First-principles data

| compound | symmetry | theory | remark | result |
|---|---|---|---|---|
| Be2CdZn2Se5 | R3m | DFT-r2SCAN | without LO-TO splitting | highest phonon wavenumber at q = 0 (without LO–TO splitting) 546 cm⁻¹ |
| Mg2SnO4 | Pbam, #55 | DFT-PBEsol | - | calculated bandgap energy 2.89 eV |
| Mo6GeSi2 | P-62m, #189 | PET-OMat-S (machine-learned potential) | without LO-TO splitting | highest phonon wavenumber at q = 0 (without LO–TO splitting) 372 cm⁻¹ |
| CaIrGa3 | I4mm, #107 | PET-OMat-S (machine-learned potential) | - | lowest zone-centre optic mode frequency (negative when imaginary) 69.61 cm⁻¹ |
| InGaBi2O8 | P-1 | DFT (LDA) | - | heat of formation -1.28 eV/atom |
| C2BiSbO6 | R3m | optPBE-vdW | doubtful | hole conductivity effective mass (directional harmonic mean) 0.650 m₀ |
| NaLiZnO2 | P3m1, #156 | AM05 | - | calculated bandgap energy 1.68 eV |
| Ca2PdZn3 | R-3m, #166 | DFT-r2SCAN | - | volume 19.1 Å3/atom |